Simulation summary

When Ti$_3$WC$_4$ (R$\bar{3}$m, #166) is calculated with Ziman's formula (on r2SCAN's electron-phonon coupling, with PBEsol's spin-orbit correction), the (1/ρ)(dρ/dT) of the phonon-limited resistivity at 300 K in r2SCAN with any SOC correction is 0.412 % per K.
We ran Ziman's formula (on r2SCAN's electron-phonon coupling, with PBEsol's spin-orbit correction) on NaAc$_3$Se$_4$ (Pm$\bar{3}$m, #221) and found that its (1/ρ)(dρ/dT) of the phonon-limited resistivity at 300 K in r2SCAN with any SOC correction is 0.346 % per K.